DFT results

| crystal | system | method | remark | adsorption energy (negative if bound) [eV] |
|---|---|---|---|---|
| CN(ads) on clean Cu(111) | molecular adsorption, coverage 1.14 nm⁻² | vdW-DF2 | the same calculation in r2SCAN+rVV10 missed its lab check | -3.27 |
| OH adsorbed on amorphous SiO2 with 4.1 F per nm² | coverage 0.69 per nm², intact | rev-vdW-DF2//r2SCAN+rVV10 | not checked against measurements; one small patch, and a learned potential made the glass; the surface is metastable, as it has a lower form | -0.64 |